nickel monosilicide [Pnma], nitrogen trapped by the silicon vacancy, N next to 2 Si and 2 Ni, one Ni atom moved from its own site to a site of Si; r2SCAN meta-GGA; shortest N-Si interatomic distance 1.75 angstrom; shortest N-Ni interatomic distance 1.88 angstrom; distance from N to the nearest ideal Ni lattice site (vacant) 1.05 angstrom